{"formula": "BaAg2SiO4", "sg": "I222, No. 23", "xc": "r²SCANh", "ΔH_f [eV atom⁻¹]": -2.0}
{"formula": "Mg11HfBeSi11As24", "sg": "P1, No. 1", "xc": "r²SCANh", "ΔH_f [eV atom⁻¹]": -0.4}
{"formula": "LaOsSiH2", "sg": "P63/mmc, No. 194", "xc": "DFT (PBEsol)", "ΔH_f [eV atom⁻¹]": -0.6}
{"formula": "ZrTc4Ge2", "sg": "P42/mnm", "xc": "r2SCAN meta-GGA", "ΔH_f [eV atom⁻¹]": -0.4}
{"formula": "Li3La3W2O12", "sg": "Ia-3d", "xc": "HSE06 hybrid DFT", "ΔH_f [eV atom⁻¹]": -2.8}
{"formula": "Si4O5(PO4)2", "sg": "P1, No. 1", "xc": "r²SCAN+rVV10", "ΔH_f [eV atom⁻¹]": -2.8}
{"formula": "Ca2P2O7", "sg": "C2/c, No. 15", "xc": "r²SCAN+rVV10", "ΔH_f [eV atom⁻¹]": -3.0, "observed": "Ca2P2O7 (phase not stated): formation enthalpy -3333.4 kJ/mol, or -3.1408 eV/atom (298 K)"}
{"formula": "Nb4MoO13", "sg": "P1", "xc": "r2SCAN meta-GGA", "ΔH_f [eV atom⁻¹]": -2.7}
{"formula": "Lu17Ga18ZrO53N", "sg": "P3m1, No. 156", "xc": "r2SCAN meta-GGA", "ΔH_f [eV atom⁻¹]": -2.9}
{"formula": "CsLiZn12Al2", "sg": "P-3m1, No. 164", "xc": "r²SCAN+rVV10", "ΔH_f [eV atom⁻¹]": 0.0}
{"formula": "LiNbSeS", "sg": "Pnma, No. 62", "xc": "r²SCAN+rVV10", "ΔH_f [eV atom⁻¹]": -1.4}
{"formula": "Pt2TlIn", "sg": "Pmmn, No. 59", "xc": "r2SCAN meta-GGA", "ΔH_f [eV atom⁻¹]": -0.4}
{"formula": "perovskite-type RbTaO3", "xc": "r2SCAN meta-GGA", "ΔH_f [eV atom⁻¹]": -2.8}
{"formula": "Ni6GaGe", "sg": "Fm-3m, No. 225", "xc": "r2SCAN meta-GGA", "ΔH_f [eV atom⁻¹]": -0.3}
{"formula": "Ba2Mg2As2Se", "sg": "R-3m", "xc": "r2SCAN meta-GGA", "ΔH_f [eV atom⁻¹]": -1.5}
{"formula": "KH2S3", "sg": "P1, No. 1", "xc": "r²SCAN+rVV10", "ΔH_f [eV atom⁻¹]": -0.5}
{"formula": "BaHgO2", "sg": "P63/mcm", "xc": "r²SCAN+rVV10", "ΔH_f [eV atom⁻¹]": -1.7}
{"formula": "Li2Mg2Hg3Al2S9", "sg": "P1", "xc": "r²SCAN+rVV10", "ΔH_f [eV atom⁻¹]": -1.1}
{"formula": "Zr5In12Sn3", "sg": "I4/m, No. 87", "xc": "DFT-LDA", "ΔH_f [eV atom⁻¹]": -0.3}
{"formula": "Os2As2TeSe", "sg": "P21, No. 4", "xc": "r²SCAN+rVV10", "ΔH_f [eV atom⁻¹]": -0.2}
{"formula": "Te3S2O15", "sg": "P21/m", "xc": "r²SCAN+D4", "ΔH_f [eV atom⁻¹]": -1.0}
{"formula": "Li3AlO2", "sg": "P-3m1, No. 164", "xc": "r2SCAN meta-GGA", "ΔH_f [eV atom⁻¹]": -1.9}
{"formula": "WRe4C3", "sg": "P-6m2, No. 187", "xc": "r2SCAN meta-GGA", "ΔH_f [eV atom⁻¹]": -0.1}
{"formula": "Na2Ca6Mn8H3Si15BO45", "sg": "P1, No. 1", "xc": "r²SCAN+U", "ΔH_f [eV atom⁻¹]": -2.8}